First-principles data

Compound, Symmetry, Functional, Result, expt.
orthorhombic InBa₁₁As₉, Iba2, r²SCAN+rVV10 shifted to the HSE06 gap, static index of refraction (electronic only) 3.08; high-frequency relative permittivity 9.50; index of refraction n for 589 nm light 3.92; birefringence in the long-wavelength limit 0.011; birefringence (λ = 589 nm) 0.435; direct absorption onset at α = 1 μm⁻¹ 1.62 eV, -
monoclinic Np₂Na₃SbTe₆, C2/m, r²SCAN+rVV10 shifted to the HSE06 gap, static index of refraction (electronic only) 2.96; high-frequency relative permittivity 8.74; index of refraction n for 589 nm light 3.82; birefringence in the long-wavelength limit 0.354; birefringence (λ = 589 nm) 1.261; direct absorption onset at α = 1 μm⁻¹ 1.98 eV, -
orthorhombic C₄H₁₄GaN, Pnma, r²SCAN+rVV10 shifted to the HSE06 gap, static index of refraction (electronic only) 1.58; high-frequency relative permittivity 2.49; index of refraction n for 589 nm light 1.60; birefringence in the long-wavelength limit 0.019; birefringence (λ = 589 nm) 0.021; Abbe value 47, -
monoclinic ErRbP₂O₇, P2₁/c, r²SCAN shifted to the HSE06 gap, static index of refraction (electronic only) 1.56; high-frequency relative permittivity 2.44; index of refraction n for 589 nm light 1.57; birefringence in the long-wavelength limit 0.016; birefringence (λ = 589 nm) 0.017; Abbe value 75, -
Lu(TeO3)F, P21/m, r²SCAN shifted to the HSE06 gap, static index of refraction (electronic only) 1.80; high-frequency relative permittivity 3.25; index of refraction n for 589 nm light 1.84; birefringence in the long-wavelength limit 0.177; birefringence (λ = 589 nm) 0.194; Abbe value 34, -
monoclinic Pt₂MgLi₂O₆, C2/m, r²SCAN shifted to the HSE06 gap, static index of refraction (electronic only) 2.21; high-frequency relative permittivity 4.89; index of refraction n for 589 nm light 2.29; birefringence in the long-wavelength limit 0.269; birefringence (λ = 589 nm) 0.304; Abbe value 21, -
monoclinic TlAcSe₂O₈, C2/m, r²SCAN shifted to the HSE06 gap, static index of refraction (electronic only) 1.75; high-frequency relative permittivity 3.07; index of refraction n for 589 nm light 1.78; birefringence in the long-wavelength limit 0.064; birefringence (λ = 589 nm) 0.067; Abbe value 41, -
RbCeCoO4, P21/m, r²SCAN+U shifted to the HSE06 gap, static index of refraction (electronic only) 2.01; high-frequency relative permittivity 4.04; index of refraction n for 589 nm light 2.12; birefringence in the long-wavelength limit 0.248; birefringence (λ = 589 nm) 0.305; Abbe value 11, -
triclinic BiGd₃O₇, P1̄, r²SCAN shifted to the HSE06 gap, static index of refraction (electronic only) 2.10; high-frequency relative permittivity 4.41; index of refraction n for 589 nm light 2.17; birefringence in the long-wavelength limit 0.063; birefringence (λ = 589 nm) 0.070; Abbe value 18, -
trigonal AlScTeO₆, P3̄1c, r²SCAN shifted to the HSE06 gap, static index of refraction (electronic only) 1.89; high-frequency relative permittivity 3.56; index of refraction n for 589 nm light 1.91; birefringence in the long-wavelength limit 0.041; birefringence (λ = 589 nm) 0.041; Abbe value 47, -
monoclinic TiMgF₅, C2/c, r²SCAN+U shifted to the HSE06 gap, static index of refraction (electronic only) 1.47; high-frequency relative permittivity 2.15; index of refraction n for 589 nm light 1.48; birefringence in the long-wavelength limit 0.048; birefringence (λ = 589 nm) 0.050; Abbe value 67, -
orthorhombic SnScAuS₃, Cmcm, r²SCAN shifted to the HSE06 gap, static index of refraction (electronic only) 3.29; high-frequency relative permittivity 10.8; index of refraction n for 589 nm light 4.56; birefringence in the long-wavelength limit 0.252; birefringence (λ = 589 nm) 1.503; direct absorption onset at α = 1 μm⁻¹ 1.74 eV, -
monoclinic C₁₀H₁₆ClNO, P2₁, r²SCAN+rVV10 shifted to the HSE06 gap, static index of refraction (electronic only) 1.67; high-frequency relative permittivity 2.79; index of refraction n for 589 nm light 1.70; birefringence in the long-wavelength limit 0.145; birefringence (λ = 589 nm) 0.163; Abbe value 33, -
cubic ZrS₂, Fd3̄m, r²SCAN shifted to the HSE06 gap, static index of refraction (electronic only) 2.84; high-frequency relative permittivity 8.06; index of refraction n for 589 nm light 3.37; direct absorption onset at α = 1 μm⁻¹ 1.39 eV; calculated absorption threshold measured from the band-gap energy 0.14 eV; direct absorption onset at α = 10 μm⁻¹ 2.37 eV, "ZrS2 (P-3m1): refractive index = 1.74 (along c), electronic permittivity = 9.23 (in the basal plane, infrared reflectivity)"
orthorhombic InS₂H, Pmn2₁, r²SCAN shifted to the HSE06 gap, static index of refraction (electronic only) 2.54; high-frequency relative permittivity 6.43; index of refraction n for 589 nm light 2.80; birefringence in the long-wavelength limit 0.096; birefringence (λ = 589 nm) 0.157; direct absorption onset at α = 1 μm⁻¹ 2.13 eV, -
MnInF6, P-1, r²SCAN+U shifted to the HSE06 gap, static index of refraction (electronic only) 1.54; high-frequency relative permittivity 2.36; index of refraction n for 589 nm light 1.56; birefringence in the long-wavelength limit 0.071; birefringence (λ = 589 nm) 0.076; Abbe value 31, -
monoclinic C₅H₆ClN₃O, P2₁/c, r²SCAN+rVV10 shifted to the HSE06 gap, static index of refraction (electronic only) 1.76; high-frequency relative permittivity 3.09; index of refraction n for 589 nm light 1.80; birefringence in the long-wavelength limit 0.319; birefringence (λ = 589 nm) 0.350; Abbe value 25, -
trigonal InBiS₂, P3m1, r²SCAN+rVV10 shifted to the HSE06 gap, static index of refraction (electronic only) 3.34; high-frequency relative permittivity 11.2; index of refraction n for 589 nm light 4.22; birefringence in the long-wavelength limit 0.002; birefringence (λ = 589 nm) 0.166; direct absorption onset at α = 1 μm⁻¹ 1.76 eV, -
monoclinic CrMgF₅, C2/c, r²SCAN+U shifted to the HSE06 gap, static index of refraction (electronic only) 1.48; high-frequency relative permittivity 2.18; index of refraction n for 589 nm light 1.49; birefringence in the long-wavelength limit 0.031; birefringence (λ = 589 nm) 0.032; Abbe value 69, -
cubic MnPbCs₂Cl₆, Fm3̄m, r²SCAN+U+rVV10 shifted to the HSE06 gap, static index of refraction (electronic only) 1.85; high-frequency relative permittivity 3.42; index of refraction n for 589 nm light 1.90; Abbe value 24; direct absorption onset at α = 1 μm⁻¹ 4.30 eV; calculated absorption threshold measured from the band-gap energy 0.26 eV, -
Cs3Dy2TmSe6, C2/m, r²SCAN+rVV10 shifted to the HSE06 gap, static index of refraction (electronic only) 2.28; high-frequency relative permittivity 5.22; index of refraction n for 589 nm light 2.42; birefringence in the long-wavelength limit 0.066; birefringence (λ = 589 nm) 0.093; Abbe value 11, -
Ba3SrPa2O9, C2, r²SCAN shifted to the HSE06 gap+SOC, static index of refraction (electronic only) 1.92; high-frequency relative permittivity 3.68; index of refraction n for 589 nm light 1.95; birefringence in the long-wavelength limit 0.020; birefringence (λ = 589 nm) 0.021; Abbe value 43, -
monoclinic C₇H₃NO₆U, P2₁/c, r²SCAN+rVV10 shifted to the HSE06 gap, static index of refraction (electronic only) 1.75; high-frequency relative permittivity 3.06; index of refraction n for 589 nm light 1.79; birefringence in the long-wavelength limit 0.199; birefringence (λ = 589 nm) 0.231; Abbe value 26, -
rhombohedral Sr₆YCrB₆O₁₈, R3̄, r²SCAN+U shifted to the HSE06 gap, static index of refraction (electronic only) 1.73; high-frequency relative permittivity 2.98; index of refraction n for 589 nm light 1.74; birefringence in the long-wavelength limit 0.016; birefringence (λ = 589 nm) 0.017; Abbe value 60, -